DFT results

FeCoPt2Ni3 [P2/m]
functional: HSE
average DOS within approximately ±0.4 eV of the Fermi level: 0.351 states/eV per atom
near-E_F spin polarization: -28.58 %
maximum spin magnetic moment on a single atom: 3.430 μ_B

L12 AlCu3 [Pm-3m]
functional: WC
average DOS within approximately ±0.4 eV of the Fermi level: 0.298 states/eV per atom

Cu, point defect Ge_Cu, 1 out of 27
functional: r²SCAN
average DOS within approximately ±0.4 eV of the Fermi level: 0.303 states/eV per atom

La3Al4Ge2 [C2/m], point defect Sn_Ge, 1 out of 6
functional: HSE
average DOS within approximately ±0.4 eV of the Fermi level: 0.296 states/eV per atom